Computed values

Task: estimate the HSE06 result for a cadmium atom occupying an aluminum lattice site (Cd(Al)) in AlN (charge 0, spin 1/2, about C3v symmetry, nucleus: Cd with 4 N at 2.12 to 2.26 Å, part of the defect, 2.26 Å from the atom with the most spin) (remark: the isotropic part lacks core polarization).
Answer: cadmium-111 principal hyperfine constant smallest in magnitude 317 MHz, middle-magnitude eigenvalue of the ¹¹¹Cd hyperfine tensor A 488 MHz and ¹¹¹Cd principal hyperfine coupling of largest magnitude 488 MHz